Calculated properties

Mg2Cu2SnSb (magnesium copper tin antimonide) (P-4m2); DFT (PBEsol); average DOS within approximately ±0.4 eV of the Fermi level 0.256 states/eV per atom; G_VRH 42.99 GPa; Hill-averaged Young's modulus 108.1 GPa; maximum zone-centre phonon frequency ω_max of the modelled cell 245.1 cm-1; energy of mixing ΔE_mix (reference states: MgCuSn and MgCuSb, both in space group F-43m) -5.285 meV atom⁻¹; Voigt-Reuss-Hill Poisson ratio ν_VRH 0.258
K2Li2SeTe (P4mm); HISS; C33 36.49 GPa; C44 12.81 GPa; Voigt-Reuss-Hill Poisson ratio ν_VRH 0.241; speed of sound (longitudinal, polycrystalline) 3.764 km s⁻¹; vt (polycrystal) 2.199 km s⁻¹; ΘD (elastic) 241.6 K